Computed values

CdHgTe2 [Cm], neutral Te vacancy (site 5 of 6), 36-atom cell, from the pure elements | r2SCAN (remark: doubtful: it includes the strain energy of another functional's geometry) | defect formation energy 1.57 eV
(0 0 1) Ni₃Sn₂ surface [Pnma], 16.4 Å thick layer | PW91 | density of states within about 0.2 eV of the Fermi level 0.694 states/eV per atom
SbOBr3 [C2/m], neutral Sb interstitial, 30-atom cell | rVV10 | largest shift of a host atom 0.332 Å
CdMnO₇V₂ [C2] | LDA (remark: not the ground state) | volume 12.3 Å³ per atom
(1 1 1) vacancy-ordered double perovskite cesium tin(IV) bromide surface [Fm3̄m], 12.5 Å thick layer | HSE06@PBE | calculated band gap 2.71 eV
Sn2SiGe3 [P3m1], neutral Ge interstitial, 24-atom cell, from the pure elements | rev-vdW-DF2 (remark: doubtful: it includes the strain energy of another functional's geometry) | defect formation energy 2.75 eV
yuanjiangite (AuSn), (112̄0) face, 4.3 Å thick layer | LDA | mean distance to the nearest neighbour 2.707 Å | distance between the film's outermost nuclei 2.812 Å | shortest distance between two atoms 2.707 Å
TaNbN2 [P-6m2], (11-20) surface, 5.9 Å film | PBEsol | density of states within about 0.2 eV of the Fermi level 0.626 states/eV per atom
calcium diiodide (CaI₂) [Pnnm] | LDA | calculated band gap 3.31 eV [lab value: CaI2 (P-3m1): band gap = 6.0 eV]
(112̄0) BeO₂Zn surface [P3m1], 8.9 Å thick layer | HSE06@PBE | electron affinity 3.24 eV
MgO [Fm-3m], neutral Mg vacancy, 54-atom cell | LAK | net spin moment of the cell 2 μB | largest spin moment on one atom 0.187 μB
(101̄0) AuCuSb₂ surface [P3̄m1], 11.1 Å thick layer | PBEsol | work function 4.44 eV